Calculated properties

ωB97X-D3(BJ) gives gaseous SeBr(NH2) (name: amidobromoselenium) a Hirshfeld charge on the Se atom of 0.13 e, a Hirshfeld charge on the Br atom of -0.14 e and a Hirshfeld charge on the amido ligand of 0.01 e.

ωB97X-D3(BJ) predicts that gaseous SeMe(SMe)⁺ (doublet, cation of: (methanethiolato)(methyl)selenium) has a Hirshfeld charge on the Se atom of 0.39 e, a Hirshfeld charge on the methyl ligand of 0.19 e, a Hirshfeld charge on the methanethiolato ligand of 0.42 e, a Hirshfeld spin population on the Se atom of 0.52, a Hirshfeld spin population on the methyl ligand of 0.04 and a Hirshfeld spin population on the methanethiolato ligand of 0.44.

ωB97X-D3(BJ) predicts that gaseous SeCl4⁺ (doublet, in loosely held pieces, cation of: selenium tetrachloride) has a Hirshfeld charge on the Se atom of 0.57 e, a least positive Hirshfeld charge on one Cl atom of 0.10 e, a most positive Hirshfeld charge on one Cl atom of 0.11 e, a Hirshfeld spin population on the Se atom of 0.00, a lowest Hirshfeld spin population on one Cl atom of 0.00 and a highest Hirshfeld spin population on one Cl atom of 0.99.

ωB97X-D3(BJ) predicts that gaseous SeS (name: selenium monosulfide) has a Hirshfeld charge on the Se atom of 0.06 e, a Hirshfeld charge on the S atom of -0.06 e, a Hirshfeld spin population on the Se atom of 1.06 and a Hirshfeld spin population on the S atom of 0.94.

ωB97X-D3(BJ) predicts that gaseous SeMe (name: methylselenium) has a Hirshfeld charge on the Se atom of -0.02 e, a Hirshfeld charge on the methyl ligand of 0.02 e, a Hirshfeld spin population on the Se atom of 0.93 and a Hirshfeld spin population on the methyl ligand of 0.07.